Simulation summary

Au6Ti [C2/m]
functional: r2SCAN
average volume per atom: 17.2 Å3/atom

GeSe3Tl [Cc]
functional: r2SCAN
average volume per atom: 30.2 Å3/atom

Nb10V7Ge3 [C2/m]
functional: r2SCAN
average volume per atom: 15.9 Å3/atom

CN2Ti4 [R-3m], ISPIN = 1
functional: r²SCAN+rVV10
average volume per atom: 10.8 Å3/atom

CoMnSe3 [Pmn21]
functional: r²SCAN+rVV10
average volume per atom: 19.4 Å3/atom

IrMg2O4 [C222_1]
functional: r2SCAN
average volume per atom: 10.9 Å3/atom

B2O7Si2 [C2], ISPIN = 1
functional: r2SCAN
average volume per atom: 7.7 Å3/atom

YNiO(BO3) [P1]
functional: r²SCAN+U
average volume per atom: 11.2 Å3/atom

Fe3MnO10P2 [C2]
functional: r²SCAN+U
average volume per atom: 11.3 Å3/atom

CoFe2Mn2 [R3m]
functional: r2SCAN
average volume per atom: 12.7 Å3/atom

C5Cu [Cmmm]
functional: r²SCAN+rVV10
average volume per atom: 13.3 Å3/atom

As2NiS4 [P2_1/c]
functional: r²SCAN+rVV10
average volume per atom: 20.8 Å3/atom